Computed values

Compound  Space group  Case  Theory  Remark  Result
LuBiO3 (lutetium bismuth oxide)  R3c  holes  HSE06 + spin-orbit coupling  -  Seebeck coefficient α for a doping density of 1e+18/cm³ at 900 K 856 μV K⁻¹; Seebeck coefficient α for a doping density of 1e+19/cm³ at 900 K 658 μV K⁻¹; Seebeck coefficient α for a doping density of 1e+20/cm³ at 900 K 459 μV K⁻¹; Seebeck coefficient α for a doping density of 1e+21/cm³ at 900 K 260 μV K⁻¹
15R-SiC  R3m  -  r²SCAN  signs depend on the cell's orientation  linear electrooptic coefficient r51 (electronic only) 0.53 pm/V; linear electrooptic coefficient r13 (electronic only) 0.55 pm/V; linear electrooptic coefficient r33 (electronic only) -0.89 pm/V; linear electrooptic coefficient r22 (electronic only) -0.15 pm/V